[r2SCAN] W₅Nb [#65], He interstitial (remark: sensitive to the k-mesh): single-atom helium binding energy in the host = -5.49 eV
[r2SCAN] HfSc₄N₅ [#71], He interstitial: single-atom helium binding energy in the host = -3.47 eV, volume change on inserting one He atom = 4.9 Å3, change in the cell's net magnetic moment due to a single helium interstitial = 0.00 μB